Computed values

formula & space group & method & adsorption energy of whole N2 in RPBE [eV] \\
\hline
LiNb7O12 (010) & P21/c & RPBE & -0.11 \\
O2Sc2Sn (103) & I4/mmm & RPBE & -0.21 \\
Al2LaOs (010) & Cmcm & RPBE & -0.66 \\
CoNi2Sc2Si (101) & Amm2 & RPBE & -0.66 \\